Simulation summary

crystal, symmetry, case, method, result
Ti₂Ta₂C₃(001), C2/m, d_slab = 15.5 Å, DFT (PBEsol), density of states within about 0.2 eV of the Fermi level 0.490 states/eV per atom
Sc3Ru2Au, P4/mmm, "(101) surface, 12.3 Å film", DFT (PBEsol), density of states within about 0.2 eV of the Fermi level 0.535 states/eV per atom
GdPdAl(10-10), P-62m, d_slab = 12.4 Å, DFT (PBEsol), density of states within about 0.2 eV of the Fermi level 0.933 states/eV per atom; spin polarisation near the Fermi level -11.36 %; largest spin moment on one atom 7.000 μB
ScCr2Te4, C2/m, "(001) surface, 18.4 Å film", TASK, density of states within about 0.2 eV of the Fermi level 0.353 states/eV per atom; spin polarisation near the Fermi level 82.79 %; largest spin moment on one atom 3.994 μB
V₂AuS₄(110), Imm2, d_slab = 9.2 Å, HSE06 hybrid DFT, density of states within about 0.2 eV of the Fermi level 0.142 states/eV per atom
Ni₅SnAs₂, Immm, -, WC, density of states within about 0.2 eV of the Fermi level 0.695 states/eV per atom
Sc₂HfIn₃, P4/mmm, -, DFT (PBEsol), density of states within about 0.2 eV of the Fermi level 0.952 states/eV per atom; shear modulus (Hill average) 47.24 GPa; Young's modulus (Hill average) 119.4 GPa; elastic constant C11 131.9 GPa; elastic constant C12 47.29 GPa; elastic constant C13 69.68 GPa
Fe₄Ge(110), I4/m, d_slab = 13.1 Å, HSE06 hybrid DFT, density of states within about 0.2 eV of the Fermi level 0.376 states/eV per atom; spin polarisation near the Fermi level -26.16 %; largest spin moment on one atom 3.125 μB
Nb5W2, I4/mmm, "(100) surface, 8.0 Å film", DFT (PBEsol), density of states within about 0.2 eV of the Fermi level 1.012 states/eV per atom
CaScB₄(11-20), P6/mmm, d_slab = 4.8 Å, HSE06 hybrid DFT, density of states within about 0.2 eV of the Fermi level 0.458 states/eV per atom
ZrNi₂Sn(10-10), P6₃/mmc, d_slab = 3.7 Å, DFT (PBEsol), density of states within about 0.2 eV of the Fermi level 0.817 states/eV per atom
HfZr₂C₃(10-10), P-3m1, d_slab = 5.7 Å, r2SCAN meta-GGA, density of states within about 0.2 eV of the Fermi level 0.521 states/eV per atom
TiV4Cr, C2/m, "(010) surface, 10.4 Å film", DFT (PBEsol), density of states within about 0.2 eV of the Fermi level 1.467 states/eV per atom
Fe₅Sn(10-10), P-3m1, d_slab = 3.5 Å, HISS, density of states within about 0.2 eV of the Fermi level 0.233 states/eV per atom; largest spin moment on one atom 3.320 μB
PdNi4, -, "(100) film, about 7 Å thick ({211} on the underlying cubic axes)", WC, density of states within about 0.2 eV of the Fermi level 1.708 states/eV per atom; spin polarisation near the Fermi level -79.62 %; largest spin moment on one atom 0.792 μB
VW₂Si₆(001), C222, d_slab = 19.3 Å, r2SCAN+SOC, density of states within about 0.2 eV of the Fermi level 0.353 states/eV per atom